[r2SCAN] amorphous In2O3 (a-In2O3), In atom (bonded to 5 O and 1 H; to 6 O without the defect; 2.40 Å from the defect) at interstitial H (charge -1; as H on metal; nearest metals In at 2.1 Å, In at 2.2 Å, In at 2.4 Å, In at 2.5 Å and In at 3.2 Å) (remark: such values missed their lab check, which had only other elements; a learned potential made the glass; usually not the lowest form at this charge; includes a lasting rearrangement of the glass): ¹¹⁵In NQCC (C_Q) = 144 MHz, asymmetry ηQ of the quadrupole coupling tensor = 0.42
[HISS] O at an interstitial site in a-InGaZnO4, at a site where it rests at charge 0 as a peroxide ion, with O bonded to Ga at 1.87 Å, Zn at 2.24 Å, and O bonded to Zn at 2.02 Å, Zn at 2.17 Å, In at 2.31 Å, Fermi level at the conduction band minimum, against ½O2 (remark: a learned potential made the glass; not checked against measurements, and a related check on crystals missed; a single hole may be bound too weakly; one site in one model): defect formation energy, q = -1 = -0.01 eV
[rev-vdW-DF2] clean Pt(111), ordered monolayer of the phosphonic acid C7H9O3P (R-PO(OH)2 → RPO3H* + ½ H2, R = benzyl) (remark: not checked against measurements; a small difference, which magnifies errors; at one density or more, includes a rearrangement of the surface): ΔE per added molecule (3.75 → 4.28 molecules/nm², ΔE < 0 favorable) = -0.3 eV
[r2SCAN+rVV10] hydroxylated hexagonal La2O3(0001), with 10.0 OH per nm², etch step *La + *OH + HF(g) → *La-F + H2O(g) (HF turning OH into H2O), in-plane cell area of 1.20 nm² (remark: the surface has many forms, and lower ones may exist; the surface is metastable, as it has a lower form): calculated energy gap Eg of the thin slab with its surface states prior to the reaction = 3.76 eV, calculated E_LUMO − E_HOMO of the reacted thin slab (surface states counted, any gas product removed) = 3.77 eV
[harmonic transition-state theory on r2SCAN+rVV10//rev-vdW-DF2] the reaction Rh(acac)(cod)* → Rh(CH3C(O)CHC(CH2)O)(cod)* + H* on Rh(111) precovered with 15.9 Zn per nm², 1.57 nm² cell, acac: acetylacetonate, cod: 1,5-cyclooctadiene (remark: the same calculation in rev-vdW-DF2 missed its lab check on clean surfaces' barriers; the slab's lower magnetic state isn't used; may be too fast, as any rise to the separated fragments isn't counted): base-10 logarithm of the forward reaction rate constant in s⁻¹ at 200 °C = 1.6, base-10 logarithm of the forward reaction rate constant in s⁻¹ at 300 °C = 3.4, base-10 logarithm of the forward reaction rate constant in s⁻¹ at 400 °C = 4.7, log10 of the fraction of gas-phase collisions with the surface that lead to reaction at 300 °C = -5.9
[DD-PBE0 on HSE06 geometries] hafnium silicate (HfSiO4) in I41/amd, pair made of a Ti atom occupying a Hf lattice site and a F atom occupying an O lattice site, charge 0, spin 1/2, about Cs symmetry, nucleus: Si with 4 O at 1.62 to 1.63 Å, 3.45 Å from the atom with the most spin (remark: the isotropic part lacks core polarization): Fermi-contact hyperfine coupling a for silicon-29 = -5.35 MHz, anisotropic HF interaction constant b for ²⁹Si (defined by A∥ = a + 2b) = -0.67 MHz
[r2SCAN] niobium disilicide (NbSi2) in P6222, freestanding 1.76 nm (0001) film, 8-atomic-layer film with current flowing along [11-20] at 300 K (remark: not checked against measurements): ballistic Landauer conductance per width = 9.27 G₀/nm, ballistic conductance normalised to cross-sectional area = 0.409 ×10¹⁵ S/m², ballistic conductance per unit area relative to bulk = 1.14, conductivity relative to bulk at the same constant relaxation time = 0.785
[r2SCAN+rVV10] free-standing 1T-SnS2 monolayer with Ni at the S site (remark: the same atoms are lower as another defect; a lower bound, as the guest's own compounds aren't counted; not checked against measurements): formation energy of the neutral defect, Sn-rich, relative to face-centred cubic Ni = 2.16 eV, formation energy of the neutral defect, S-rich, relative to face-centred cubic Ni = 2.85 eV
[PBEsol ΔSCF on r2SCAN+rVV10 geometries] pristine TiN (100) facet, surface Ti atom (bonded to 5 N, and to Cl of the adsorbate; level with the adsorbate-free surface's top heavy atom; one of 4 alike) beside the adsorbed product of the step TaCl5 → TaCl4* + Cl*, surface coverage 0.86 nm⁻² (remark: its lab check passed, but had no case like this; the product may have lower forms): binding energy offset of the titanium 2p3/2 photoemission peak from the substrate's own peak = 0.07 eV
[rev-vdW-DF2] clean Al(111), ordered monolayer of the carboxylic acid C7H6O2 (R-COOH → RCOO* + ½ H2, R = phenyl), 4.84 molecules/nm², 2 per cell (remark: this kind of calculation missed its lab check; such tilts were far too large): tail tilt ⟨θ⟩ from the surface normal = 1 °
[binary-encounter-Bethe (BEB) theory on Hartree-Fock orbitals with an ωB97M-V threshold] gaseous SiCl3(iPr-amd), name: trichloro(N,N'-diisopropylacetamidinato)silane (remark: not checked against measurements): electron-impact TICS at 10 eV = 0.196 Å², electron-impact TICS at 12 eV = 0.728 Å², electron-impact TICS at 15 eV = 3.53 Å², electron-impact TICS at 20 eV = 11.0 Å², electron-impact TICS at 30 eV = 22.5 Å², electron-impact TICS at 50 eV = 32.4 Å²
[r2SCAN] Lu-doped polar orthorhombic ZrO2 (Pca2₁) with Lu on 6.25% of cation sites and charge-compensating vacancies on 1.56% of O sites, ε = 0% (biaxial), (111) film, Zr30Lu2O63 SQS supercell, uniform P reversal along the tetragonal-mediated path (remark: not checked against measurements): energy barrier to polarisation reversal, ΔEb = 31.1 meV per formula unit, relative energy of the reversed state (initial state = 0, dopants not redistributed) = 8.6 meV per formula unit, spontaneous polarization Ps (half the switched charge along c) = 47.1 μC/cm2
[HISS] 3C-SiC in F-43m, Fe on Si's site, net spin 2 μB at charge +2 and 1 μB at charge +1 (remark: the spin is unsure; such values missed their lab check): vertical emission energy for radiative electron capture at charge state +2 = 2.39 eV, vertical hole photoionization energy of the defect in charge state +2 = 0.37 eV
[HSE06] monoclinic zirconium dioxide in P21/c, pair made of an O monovacancy and a La atom occupying a Zr lattice site, charge 0, spin 1/2, on the O site with 3 Zr at a mean 2.09 Å, about C1 symmetry, nucleus: La with 7 O at 2.24 to 3.13 Å, part of the defect, 3.38 Å from the atom with the most spin (remark: hardly checked against measurements for such a metal; the isotropic part lacks core polarization): smallest-magnitude principal value of the ¹³⁹La hyperfine tensor = 294 MHz, principal ¹³⁹La hyperfine coupling of second-largest magnitude = 301 MHz, largest-magnitude principal value of the ¹³⁹La hyperfine tensor = 415 MHz
[ωB97M-V//r2SCAN+rVV10] fluorinated α-Al2O3(0001), with 15.3 F per nm², ligand transfer F* + GaCl3 → Cl* + GaFCl2, which hands Cl to a top Al atom (originally bonded to 3 O and 3 F), 1.37 nm² cell (remark: not checked against measurements): E_ads before reaction (negative = bound) = -0.41 eV, E_rxn for the most stable form of the surface found, isolated reactants to isolated products = 1.43 eV
[r2SCAN] amorphous gallium-zinc oxide (5:1 Ga:Zn), O atom (bonded to 3 Ga; 3.46 Å from the defect) at an O vacancy holding one H (charge +1; as H on metal; the missing O was bonded to 3 Ga; nearest metals Ga at 1.7 Å, Ga at 1.8 Å, Ga at 2.6 Å, Ga at 3.3 Å and Ga at 3.4 Å) (remark: such values missed their lab check; a learned potential made the glass; includes a lasting rearrangement of the glass): electric quadrupole coupling constant C_Q of the O-17 nucleus = 4.30 MHz, asymmetry ηQ of the quadrupole coupling tensor = 0.07
[PBEsol] alpha-cristobalite SiO2 (101) surface carrying 4.9 × 10¹⁴ single silanols/cm², band of the symmetric C-H stretch of CH3 bonded to Si (3 modes per cell) at the reacting site before the step O-SiMe3* + SiH(NMe2)3 → O-SiH(NMe2)2* + SiMe3(NMe2) (earlier: SiMe3(NMe2) binds at O-H and loses NMe2 as HNMe2), simulation cell of 1.6 nm² (remark: not checked against measurements; rough, from few k-points): IIR per cell (in-plane, x + y) = 6.8 km/mol
[HISS] substitutional Cl on the O site in amorphous Ga-Zn-O (Ga:Zn = 1:1), relative to half a molecule each of Cl2 and O2, electron chemical potential at the CBM, O site with original nearest neighbours Ga at 1.86, 1.87 Å and Zn at 1.93 Å (remark: a learned potential made the glass; not checked against measurements; one site in one model): defect formation energy, q = +1 = 2.33 eV
[ωB97M-V/SMD//B3LYP-D4] the aqueous cleavage of the Ge-Ge bond of Ge(GeH3)(OH)2-GeH3 (a cluster model of germanium) by water, 4 further explicit waters, in pure water, associative path (remark: this method missed its lab check; ωB97M-V's barriers for Ge and SiGe are far above those from measured etch rates): ΔG‡(25 °C, largest rise from reactants or any earlier minimum) = 134.1 kJ/mol, log10 of the Eyring rate constant per bond (s⁻¹) in pure water at 25 °C = -10.7
[HISS] O_i near a-Al2O3 on β-Ga2O3(-201), 0.7 Å into the β-Ga2O3 from interface 1, bonded to 1 Al + 1 Ga + 1 O at charge +1, bonded to 3 Al at charge -2 (remark: one site in one model; the defect moves or rebonds away from this site; its depth differs with its charge; the same calculation in HSE06 missed its lab check): (0/-2) charge transition level above the VBM of β-Ga2O3 = 3.81 eV
[r2SCAN] amorphous indium-gallium oxide (1:2 In:Ga), O atom (bonded to 3 Ga; 3.11 Å from the defect) at an O vacancy (charge 0; the missing O was bonded to 3 Ga; nearest metals Ga at 1.5 Å, Ga at 1.5 Å, Ga at 2.4 Å, Ga at 3.0 Å and Ga at 3.0 Å) (remark: such values missed their lab check; a learned potential made the glass): electric quadrupole coupling constant C_Q of the O-17 nucleus = 6.62 MHz, asymmetry ηQ of the quadrupole coupling tensor = 0.18
[optB88-vdW//rev-vdW-DF2] atomic I adsorbed on Si-terminated CoSi2(111) precovered with 1.3 iPr-amd per nm², 1.49 nm² cell, iPr-amd: N,N'-diisopropylacetamidinate (remark: the same calculation in rev-vdW-DF2 missed its lab check on clean surfaces; the clean surface's cell may differ in width): change in adsorption energy relative to the clean surface (positive = weaker binding) = -0.09 eV
[HSE06-D3(BJ)//r2SCAN+rVV10] Si(100)-2×1 with the dangling bond of every dimer atom saturated by one F, etch step (*Si)2(*SiF)SiF + NF3(g) → (*Si)(*SiF)SiF2 + *Si(NF2) (NF3 breaking the Si-Si back bond), in-plane cell area of 1.18 nm² (remark: r2SCAN+rVV10 missed its lab check on barriers; a lower path may exist; other bonds change too): E_act (adsorbed reactants → TS) = 0.87 eV, ΔE‡ measured from the separated reactants = 0.75 eV, ΔE‡_rev = 2.21 eV, overall forward barrier (maximum energy rise between any two states in reaction order) = 0.87 eV
[ωB97M-V//r2SCAN+rVV10] otherwise clean GaAs(111)A-2×2, reaction PH3(g) + Cl* → PH2* + HCl(g) (exchange with a surface group; the molecule's H atom bonds to the surface group's Cl atom, and the rest of the molecule stays on the surface) at a surface Ga atom, a neighbouring As bears H, 1.66 nm² cell (remark: not checked against measurements): E_ads before reaction (negative = bound) = -0.66 eV, energy of the separated products relative to the separated reactants = 1.28 eV, energy of the adsorbed products relative to the separated reactants, before desorption = 0.87 eV, E_des (product) = 0.41 eV
[PBEsol ΔSCF on HSE06 geometries] Si(001)-supported HfO2/SiO2 containing La dopants, Si atom (bonded to 1 F at 1.59 Å, 1 O at 1.64 Å and 2 Si at 2.36 Å; bonded to the added F; 0.5 Å into the Si from the Si/SiO2 interface at the channel's lower face) at a Si dangling bond (backed by two Si and one O) with added F (charge 0; 0.2 Å into the amorphous SiO2 from the Si/SiO2 interface at the channel's lower face) in a stack (remark: atoms' shifts narrowly missed their lab check; one small model of the interface; the frozen core made Si's shifts 12% too large in test molecules): Si 2p core-level shift (CLS) referenced to the same atom in the defect-free cell = 0.77 eV, initial-state part of the defect-induced Si 2p BE shift (same atom, with vs. without the defect) = 0.63 eV, final-state contribution to the Si 2p core-level shift relative to the same atom without the defect = 0.14 eV
[PBEsol on HSE06 geometries] hafnia (HfO2) in Pca21, Y atom occupying a Hf lattice site, q = +1, S = 1, approximate C1 symmetry (remark: a lower, rearranged state exists; the defect's images may have set the spin's place; the electron may be partly the host's own): total spin population on the Hf atoms = -0.06 electrons, total spin population on the O atoms = 2.06 electrons, total spin population on the Y atoms = 0.00 electrons
[harmonic transition-state theory on r2SCAN+rVV10//rev-vdW-DF2] conversion of one adsorbed N2H4 to 2 adsorbed NH2 species on the molybdenum (321) surface precovered by C6H6 at an areal density of 1.2 per nm², A = 1.67 nm² (remark: the same calculation in rev-vdW-DF2 missed its lab check on clean surfaces' barriers; any barrier to entering the layer is left out; no saddle was found on the path): decadic logarithm of the reactive sticking coefficient at 300 °C in the absence of blocking by the layer = 0.0
[r2SCAN+rVV10] bilayer of GaSe-type GaInS2 (S-In-Ga-S from the bottom) on ZrS2 in AbC CaaC stacking, stacking order: bottom → top, anions: uppercase, in-plane lattices: strained to match (remark: not checked against measurements): energy relative to AbC AbbA stacking = 69.94 meV per unit cell, interlayer distance between facing atomic planes = 3.636 Å, potential step (top vacuum minus bottom vacuum) = 487.0 mV
[r2SCAN with HSE06 band edges] CuAu-ordered GaAlAs2 in P-4m2, Ir atom occupying a Ga lattice site, ordered phase of the alloy: ZPL (h⁺ capture at q = -1) = 1.08 eV, reorganisation energy λ for hole capture by a centre of charge -1 = 0.13 eV, mean phonon energy Eph for capture of a hole by the -1 charge state = 29 meV, S (Huang–Rhys, lower bound) for h⁺ capture at q = -1 = 4.4, classical activation energy for non-radiative capture of a hole by the defect with charge -1 = 1.76 eV, emission FWHM at 300 K for hole capture in charge state -1 = 0.20 eV
[r2SCAN] amorphous indium-zinc oxide (1:2 In:Zn), Zn atom (bonded to 4 O; 3.05 Å from the defect) at interstitial H (charge +1; as a hydroxyl; nearest metals Zn at 2.3 Å, Zn at 2.4 Å, Zn at 2.6 Å, Zn at 2.6 Å and Zn at 2.6 Å) (remark: not checked against measurements; a learned potential made the glass; without the cell's charged background, about 0.2 eV higher per unit of positive charge; with the core hole its sign may differ): Zn 1s binding energy shift without final-state effects, relative to the Zn average in the defect-free film = 0.10 eV, Zn 1s binding energy shift without final-state effects, relative to the same atom in the absence of the defect = 0.14 eV
[RPBE//rev-vdW-DF2] the reaction Co(CO)4* → Co(CO)3* + CO* on Al/Co-terminated CoAl(110) precovered with 14.3 Al per nm², 0.91 nm² cell (remark: the surface itself rearranges; no saddle was found on the path): energy barrier of the proposed pathway from the adsorbed reactant = 1.38 eV, apparent barrier along the proposed path, referenced to the gas-phase reactant = -0.46 eV
[HSE06 on r2SCAN geometries] amorphous indium-gallium oxide (3:1 In:Ga), O atom (bonded to 4 In; 2.58 Å from the defect) at an O vacancy holding one H (charge +1; as H on metal; the missing O was bonded to 4 In; nearest metals In at 1.9 Å, In at 2.3 Å, In at 2.6 Å, In at 2.8 Å and In at 3.3 Å) (remark: such values missed their lab check; a learned potential made the glass): electric quadrupole coupling constant C_Q of the O-17 nucleus = 1.98 MHz